r2SCAN + spin-orbit coupling predicts that Sr4GaNbO8 (P21/c) has a hole-band spin splitting of 0.00 meV, an α (VB spin splitting) of 0.00 eV Å, a magnitude of the conduction-band spin splitting of 0.00 meV and a CB spin-splitting coefficient α of 0.00 eV Å.
r2SCAN + spin-orbit coupling gives the sodium gallium aluminum sulfide Na$_{2}$GaAlS$_{4}$ (I$\bar{4}$) a hole-band spin splitting of 0.00 meV and a magnitude of the conduction-band spin splitting of 0.00 meV.
r2SCAN + spin-orbit coupling gives C7H5Cl2FN2O3 (P-1) a hole-band spin splitting of 0.00 meV, an α (VB spin splitting) of 0.00 eV Å, a magnitude of the conduction-band spin splitting of 0.00 meV and a CB spin-splitting coefficient α of 0.00 eV Å.
r2SCAN + spin-orbit coupling predicts that Ag$_{2}$Mo$_{3}$Te$_{3}$O$_{16}$ (C2) has a hole-band spin splitting of 0.00 meV, an α (VB spin splitting) of 0.06 eV Å, a magnitude of the conduction-band spin splitting of 10 meV and a CB spin-splitting coefficient α of 0.11 eV Å.
r2SCAN + spin-orbit coupling predicts that Ba$_{3}$CaP$_{2}$Br$_{2}$ (Cm) has a hole-band spin splitting of 10 meV, an α (VB spin splitting) of 0.06 eV Å and a magnitude of the conduction-band spin splitting of 0.00 meV.
r2SCAN + spin-orbit coupling predicts that the potassium zirconium sulfide K$_{3}$ZrS$_{3}$ (C2/m) has a hole-band spin splitting of 0.00 meV, an α (VB spin splitting) of 0.00 eV Å, a magnitude of the conduction-band spin splitting of 0.00 meV and a CB spin-splitting coefficient α of 0.00 eV Å.
r2SCAN + spin-orbit coupling predicts that the sodium calcium yttrium bromide NaCa$_{2}$YBr$_{8}$ (P2/m) has a hole-band spin splitting of 0.00 meV, an α (VB spin splitting) of 0.00 eV Å, a magnitude of the conduction-band spin splitting of 0.00 meV and a CB spin-splitting coefficient α of 0.00 eV Å.
r2SCAN + spin-orbit coupling predicts that the yttrium zirconium oxide Y$_{4}$Zr$_{3}$O$_{12}$ (P1) has a hole-band spin splitting of 0.00 meV and a magnitude of the conduction-band spin splitting of 0.00 meV.
r2SCAN + spin-orbit coupling gives Pb$_{4}$Ga$_{4}$GeS$_{12}$ (P$\bar{4}$2$_{1}$c) a hole-band spin splitting of 0.00 meV and a magnitude of the conduction-band spin splitting of 110 meV.
r2SCAN + spin-orbit coupling gives the barium indium oxide BaIn$_{2}$O$_{4}$ (P2$_{1}$/m) a hole-band spin splitting of 0.00 meV, an α (VB spin splitting) of 0.00 eV Å, a magnitude of the conduction-band spin splitting of 0.00 meV and a CB spin-splitting coefficient α of 0.00 eV Å.
r2SCAN + spin-orbit coupling predicts that MgO (Ibam) has a hole-band spin splitting of 0.00 meV, an α (VB spin splitting) of 0.00 eV Å, a magnitude of the conduction-band spin splitting of 0.00 meV and a CB spin-splitting coefficient α of 0.00 eV Å.
r2SCAN + spin-orbit coupling gives the radium lead oxide Ra$_{2}$PbO$_{4}$ (I4/mmm) a hole-band spin splitting of 0.00 meV, an α (VB spin splitting) of 0.00 eV Å, a magnitude of the conduction-band spin splitting of 0.00 meV and a CB spin-splitting coefficient α of 0.00 eV Å.
r2SCAN + spin-orbit coupling gives C13H10ClNO (P-1) a hole-band spin splitting of 0.00 meV, an α (VB spin splitting) of 0.00 eV Å, a magnitude of the conduction-band spin splitting of 0.00 meV and a CB spin-splitting coefficient α of 0.00 eV Å.
r2SCAN + spin-orbit coupling gives Ba$_{4}$Ga(CN$_{2}$)N$_{3}$ (P2$_{1}$/c) a hole-band spin splitting of 0.00 meV, an α (VB spin splitting) of 0.00 eV Å, a magnitude of the conduction-band spin splitting of 0.00 meV and a CB spin-splitting coefficient α of 0.00 eV Å.
r2SCAN + spin-orbit coupling gives Ag7AsS6 (P213) a hole-band spin splitting of 0.00 meV, an α (VB spin splitting) of 0.05 eV Å and a magnitude of the conduction-band spin splitting of 0.00 meV.
r2SCAN + spin-orbit coupling gives NH4In(C2O4)2·2H2O (P6222) a hole-band spin splitting of 0.00 meV and a magnitude of the conduction-band spin splitting of 0.00 meV.
r2SCAN + spin-orbit coupling gives Sr2CePtO6 (C2/m) a hole-band spin splitting of 0.00 meV, an α (VB spin splitting) of 0.00 eV Å, a magnitude of the conduction-band spin splitting of 0.00 meV and a CB spin-splitting coefficient α of 0.00 eV Å.
r2SCAN + spin-orbit coupling gives NaSn(CO3)(PO4) (P21/m) a hole-band spin splitting of 0.00 meV, an α (VB spin splitting) of 0.00 eV Å, a magnitude of the conduction-band spin splitting of 0.00 meV and a CB spin-splitting coefficient α of 0.00 eV Å.
r2SCAN + spin-orbit coupling predicts that LiY(CO$_{3}$)$_{2}$ (C2/c) has a hole-band spin splitting of 0.00 meV, an α (VB spin splitting) of 0.00 eV Å, a magnitude of the conduction-band spin splitting of 0.00 meV and a CB spin-splitting coefficient α of 0.00 eV Å.
r2SCAN + spin-orbit coupling gives AuGaS2 (R-3m) a hole-band spin splitting of 0.00 meV, an α (VB spin splitting) of 0.00 eV Å, a magnitude of the conduction-band spin splitting of 0.00 meV and a CB spin-splitting coefficient α of 0.00 eV Å.
r2SCAN + spin-orbit coupling predicts that C$_{8}$H$_{8}$N$_{2}$O (P$\bar{1}$) has a hole-band spin splitting of 0.00 meV, an α (VB spin splitting) of 0.00 eV Å, a magnitude of the conduction-band spin splitting of 0.00 meV and a CB spin-splitting coefficient α of 0.00 eV Å.
r2SCAN + spin-orbit coupling predicts that C$_{8}$H$_{16}$N$_{2}$O$_{3}$ (P$\bar{1}$) has a hole-band spin splitting of 0.00 meV, an α (VB spin splitting) of 0.00 eV Å, a magnitude of the conduction-band spin splitting of 0.00 meV and a CB spin-splitting coefficient α of 0.00 eV Å.
r2SCAN + spin-orbit coupling predicts that LiTaS3 (C2/m) has a hole-band spin splitting of 0.00 meV, an α (VB spin splitting) of 0.00 eV Å, a magnitude of the conduction-band spin splitting of 0.00 meV and a CB spin-splitting coefficient α of 0.00 eV Å.
r2SCAN + spin-orbit coupling gives C12H11NO3 (Pc) a hole-band spin splitting of 1 meV and a magnitude of the conduction-band spin splitting of 0.00 meV.